Simulation summary

## Sr4MnFe3O12 in Im-3m
r2SCAN+U results
mean net atomic charge of Sr from Bader analysis: 1.63 e
mean net atomic charge of Mn from Bader analysis: 1.96 e
mean net atomic charge of Fe from Bader analysis: 1.97 e
mean net atomic charge of O from Bader analysis: -1.20 e

## Y2HfAu6 in C2/m
DFT (r2SCAN) results
mean net atomic charge of Y from Bader analysis: 1.80 e
mean net atomic charge of Hf from Bader analysis: 1.87 e
mean net atomic charge of Au from Bader analysis: -0.91 e

## K2MgHf2Se6 in C2/m
r2SCAN+rVV10 results
mean net atomic charge of K from Bader analysis: 0.81 e
mean net atomic charge of Mg from Bader analysis: 1.69 e
mean net atomic charge of Hf from Bader analysis: 2.14 e
mean net atomic charge of Se from Bader analysis: -1.27 e

## Ag5In2O6 in P-31m
DFT (r2SCAN) results
mean net atomic charge of Ag from Bader analysis: 0.58 e
mean net atomic charge of In from Bader analysis: 1.97 e
mean net atomic charge of O from Bader analysis: -1.14 e

## Ba3In2As4 in Pnnm
r2SCAN+rVV10 results
mean net atomic charge of Ba from Bader analysis: 1.33 e
mean net atomic charge of In from Bader analysis: 0.65 e
mean net atomic charge of As from Bader analysis: -1.33 e

## SnH3F9 in Cc
r2SCAN+rVV10 results
mean net atomic charge of Sn from Bader analysis: 2.85 e
mean net atomic charge of H from Bader analysis: 0.76 e
mean net atomic charge of F from Bader analysis: -0.57 e

## ScTiAu4 in P4/mmm
DFT (r2SCAN) results
mean net atomic charge of Sc from Bader analysis: 1.70 e
mean net atomic charge of Ti from Bader analysis: 1.57 e
mean net atomic charge of Au from Bader analysis: -0.82 e

## Ni14GaAs in P4/mmm
DFT (r2SCAN) results
mean net atomic charge of Ni from Bader analysis: -0.02 e
mean net atomic charge of Ga from Bader analysis: 0.42 e
mean net atomic charge of As from Bader analysis: -0.18 e